{"compound": "overall reaction TiI4(g) + 6 SiHCl3(g) = TiSi2(s) + 4 SiCl3I(g) + 6 HCl(g)", "method": "ωB97M(2) with measured sublimation enthalpies and rev-vdW-DF2's formation energy of the solid", "remark": "the same calculation in ωB97M-V missed its lab check", "ΔH_298K for the reaction [eV]": 4.58}
{"compound": "3C-SiC", "system": "Li substituting for Si, -1 charge state with 2 unpaired e⁻", "method": "PBEsol (partly with r2SCAN force constants) + T-matrix", "remark": "not checked against measurements; the defect's scattering is probably a little low; a charged defect's resonance can depend on the cell's size; leaves out scattering by the defect's spin or reorientation; rough, as its electronic state depends on the k-points; sensitive to a small gap between the defect's levels", "frequency of the lowest phonon-scattering resonance, sharp or broad, determined from scattering phase shifts [THz]": 12}
{"compound": "Ta", "space_group": "P4_2/mnm, #136", "system": "Zn diffusing interstitially", "method": "RPBE on r2SCAN geometries", "remark": "the same calculation in r2SCAN missed its lab check", "maximum saddle-point energy along the path, referenced to the guest atom on a substitutional site [eV]": 3.56}
{"compound": "zinc-blende GaP", "system": "Ni substituting for Ga, spin-polarized, total moment 2 μB at charge state -1 and 1 μB at charge state -2", "method": "r²SCAN", "remark": "from an extrapolated curve; such barriers missed their lab check, and real ones can be far lower", "classical barrier to electron trapping by the defect in charge state -1, from configuration-coordinate curves [eV]": 0.27, "ΔE_b for hole capture, q = -2 (classical, from potential energy curves along the configuration coordinate) [eV]": 2.14}
{"compound": "clean Ru(0001)", "system": "band of the skeletal bend at C bonded to O and W (mixed with the skeletal bend at W bonded to four C and four Ru; the lower in wavenumber of 2 such; 2 modes per cell) at the reacting site after the step W(CO)5* → W(CO)4* + CO* (earlier: W(CO)6 dissociates at its bond to CO), simulation cell of 1.0 nm²", "method": "r2SCAN+rVV10", "remark": "not checked against measurements; the product may have lower forms", "surface-normal component of the infrared intensity per cell [km/mol]": 0.0}
{"compound": "bare wz-ZnO(10-10) slab", "system": "etch step (*Cl)2(*O)2(*OH)Zn → the surface without it + ZnCl2(g) (ZnCl2 leaving; once the site has reacted with 2 HCl), in-plane cell area of 1.34 nm²", "method": "r2SCAN+rVV10", "HOMO level of the slab before the etch step (E_vac = 0) [eV]": -6.29, "E_LUMO (slab, before reaction, vs. vacuum) [eV]": -5.02, "highest occupied energy level of the slab relative to vacuum after the reaction step and removal of any gaseous product [eV]": -5.61, "E_LUMO − E_vac of the slab (after the step, any gaseous product desorbed) [eV]": -4.39}
{"compound": "monoclinic HfO2", "system": "defect pair of Lu substituting for Hf and Ta substituting for Hf, charge -1, spin 1/2, about C1 symmetry, nucleus: Lu with 7 O at 2.15 to 2.35 Å, part of the defect, 3.3 Å from the atom with the most spin", "method": "PBEsol on HSE06 geometries", "remark": "the isotropic part lacks core polarization", "A_iso(¹⁷⁵Lu) [MHz]": 8.46, "anisotropic ¹⁷⁵Lu hyperfine constant b (A∥ = a + 2b) [MHz]": 0.73}
{"compound": "Rh(CH2CHCH2)3 adsorbed on Rh(111) with a precoverage of 3.2 CH2CHCH2 nm⁻²", "system": "A = 1.57 nm²", "method": "optB88-vdW//rev-vdW-DF2", "remark": "the same calculation in rev-vdW-DF2 missed its lab check on clean surfaces; it may split as it lands; it binds differently on the clean surface", "coverage-induced change in adsorption energy from the clean surface (positive if weaker) [eV]": 1.17}
{"compound": "GaN(10-10) surface with every topmost Ga capped by one NH2 and every topmost N by one H", "system": "surface N atom (bonded to 2 H and Ga, and to Mo of the adsorbate; donating an H bond to N; level with the adsorbate-free surface's top heavy atom) beside intact adsorbed MoO2Cl2, coverage = 1.01/nm2", "method": "r2SCAN on r2SCAN+rVV10 geometries", "Bader charge on N in the ground state [e]": -1.35, "QTAIM charge of N in the presence of the core hole, including the hole's charge [e]": -1.31}
{"compound": "GaN (P63mc) with Zr on 6.25% of the Ga sites (2.7×10²¹ cm⁻³)", "system": "periodic array of neutral dopants, at the undoped r2SCAN lattice, no spin-orbit coupling", "method": "r²SCAN", "remark": "not checked against measurements; dopant states pin the Fermi level, so the carrier count is an estimate", "E_F − E_C (rigid-band approximation, undoped host at the same electron concentration) [eV]": 1.557, "DOS at the Fermi level in the rigid-band approximation (undoped host, same electron density) [per eV per cm³]": 2.6e+21}
{"compound": "the reaction Cu(acac)2(g) + 6 Al(CH3)2Cl(g) → CuAl(s) + 2 Al(acac)(CH3)2(g) + 3 Al(CH3)Cl2(g) + 5 CH3(g)", "system": "acac: acetylacetonate", "method": "optB88-vdW//rev-vdW-DF2", "remark": "this method missed its lab check, putting depositions too far uphill", "ΔE_elec of reaction [eV]": 3.80, "ΔG_rxn (200 °C, each gas at 1 bar) [eV]": 1.84, "ΔG_rxn (300 °C, each gas at 1 bar) [eV]": 1.52, "ΔG_rxn (400 °C, each gas at 1 bar) [eV]": 1.19}
{"compound": "amorphous Ga-Zn oxide (Ga:Zn = 1:1)", "system": "Zn atom (neighbours O at 1.90, 1.98 and 2.03 Å; H at 1.67 Å; nearest metal Ga at 2.98 Å; 1.67 Å from the defect) at an O vacancy holding one H (charge 0; as H on metal; the missing O was bonded to 1 Ga and 3 Zn; nearest metals Zn at 1.8 Å, Zn at 1.9 Å, Ga at 1.9 Å, Ga at 2.9 Å and Zn at 3.0 Å)", "method": "r²SCAN", "remark": "a learned potential made the glass; it may ionize in a larger cell; this form is never the stable one in HSE06", "s-orbital spin population in the atom's PAW sphere [electrons]": 0.002, "p component of the local spin magnetization in the PAW sphere [electrons]": 0.008, "d contribution to the atomic spin moment inside the PAW sphere [electrons]": 0.011}
{"compound": "bromellite (BeO)", "system": "Cd substituting for Be", "method": "r²SCAN", "unpaired-electron count n_unp at a net charge of +1": 1, "unpaired-electron count n_unp at a net charge of 0": 0.0, "unpaired-electron count n_unp at a net charge of -1": 1, "unpaired-electron count n_unp at a net charge of -2": 0.0, "on-site magnetic moment of Cd in the -1 charge state, integrated over the PAW sphere [μB]": 0.25}
{"compound": "atomic Cl on the Si-terminated hexagonal MoSi2(10-11) surface", "system": "1.4 Cl atoms/nm², most stable site", "method": "r2SCAN+rVV10 on rescaled rev-vdW-DF2 geometries", "remark": "the same calculation in rev-vdW-DF2 missed its lab check on pure metals", "E_ads (Cl, ref. HCl − ½ H2 gas), negative if exothermic [eV]": -1.38}
{"compound": "am-In2O3", "system": "O atom (bonded to 4 In; 3.55 Å from the defect) at an O vacancy (charge 0; the missing O was bonded to 4 In; nearest metals In at 2.0 Å, In at 2.1 Å, In at 2.3 Å, In at 2.8 Å and In at 3.4 Å)", "method": "HSE06 on r2SCAN geometries", "remark": "such values missed their lab check; a learned potential made the glass; the structure isn't a minimum in HSE06; it may ionize in a larger cell", "¹⁷O C_Q [MHz]": 1.01}
{"compound": "one F atom replacing one O atom in amorphous In-Ga oxide (In:Ga atomic ratio 3:1)", "system": "E_F at CBM, vs. ½F2 and ½O2, original O-site coordination: 1 Ga (1.85 Å) + 3 In (2.17, 2.31, 2.32 Å)", "method": "HISS", "remark": "a learned potential made the glass; not checked against measurements; one site in one model", "formation energy in charge state +1 [eV]": -0.39}
{"compound": "bare β-Si3N4(10-10)", "system": "surface N atom (bonded to 3 Si; 2.0 Å below the adsorbate-free surface's top heavy atom; N-Si 1.74 to 1.76 Å) beside intact adsorbed aniline, coverage 0.76 per nm²", "method": "r2SCAN on r2SCAN+rVV10 geometries", "remark": "at best metastable, as a reacted form is lower; a bond of the surface opens", "Bader charge on N in the ground state [e]": -2.32, "QTAIM charge of N in the presence of the core hole, including the hole's charge [e]": -1.74}
{"compound": "chlorine-passivated Si0.5Ge0.5(100)-2×1 surface (one Cl on each dimer atom)", "system": "N atom (bonded to 2 C and Hf; one of 3 alike) of intact adsorbed Hf(NMe2)4, coverage = 0.82/nm2", "method": "HSE06 ΔSCF on r2SCAN+rVV10 geometries", "remark": "its lab check passed, but had no case like this; one random arrangement of the alloy; at best metastable, as a reacted form is lower", "N 1s binding energy (referenced to the vacuum level of the adsorbate-free surface, calibrated to one measured line) [eV]": 403.19}
{"compound": "clean, distorted cubic TaN(100) surface", "system": "C atom (bonded to 2 O and C, and to Ta of the surface) of intact adsorbed CF3COOH, coverage = 0.65/nm2", "method": "RPBE ΔSCF on r2SCAN+rVV10 geometries", "remark": "its lab check passed, but had no case like this; the thin slab distorts; the surface is metastable, as it has a lower form; the slab is probably too thin, so it may be 0.4 eV off", "E_B(C 1s) (E_F = 0, calibrated to one experimental line) [eV]": 286.79}
{"compound": "TiC", "space_group": "Fm-3m", "system": "interstitial Ga", "method": "optB86b-vdW on r2SCAN geometries", "remark": "not checked against measurements; it pushes an atom of C off its site", "heat of solution of Ga from bulk gallium [eV]": 6.02}
{"compound": "α-cristobalite SiO2(101) with 4.9 single silanols per nm²", "system": "band of the bend of OH bonded to Ir and Si (one mode per cell) at the reacting site after the step O-H* + Ir(EtCp)(cod) → O-Ir(cod)* + EtCpH (cod = 1,5-cyclooctadiene), 1.6 nm² cell", "method": "PBEsol", "remark": "not checked against measurements; another conformer than in r2SCAN+rVV10; the product may have lower forms; rough, from few k-points", "IR intensity per cell summed over both in-plane directions [km/mol]": 120}
{"compound": "an O vacancy holding one H in amorphous Sn-Zn oxide (Sn:Zn = 2:1)", "system": "Fermi level at the conduction band minimum, against ½O2 and ½H2", "method": "r²SCAN", "remark": "a learned potential made the glass; not checked against measurements", "standard deviation of the defect formation energy across sites (q = +1) [eV]": 0.42}
{"compound": "wurtzite AlN", "space_group": "P6_3mc, #186", "system": "defect pair of Ge substituting for Al and a N interstitial, charge +1, spin 1/2, about Cs symmetry, nucleus: N with 1 N at 1.34 Å and 3 Al at 1.85 to 2.22 Å, part of the defect, 1.34 Å from the atom with the most spin", "method": "HSE06", "¹⁴N A-tensor eigenvalue of smallest magnitude [MHz]": -10.6, "¹⁴N principal hyperfine coupling constant (middle by magnitude) [MHz]": -11.2, "¹⁴N HFC tensor principal value of greatest magnitude [MHz]": 37.3, "core-polarization contribution to the ¹⁴N isotropic hyperfine coupling constant [MHz]": -15.2}
{"compound": "AlAs", "space_group": "F-43m", "system": "in uniaxial strain normal to (100), lateral lattice held", "method": "r²SCAN", "remark": "on a k-mesh that may miss the band edges", "calculated E_gap (tensile strain = 33%) [eV]": 0.00, "calculated E_gap (tensile strain = 36%) [eV]": 0.00, "calculated E_gap (tensile strain = 39%) [eV]": 0.00, "calculated E_gap (tensile strain = 42%) [eV]": 0.00, "calculated E_gap (tensile strain = 45%) [eV]": 0.00}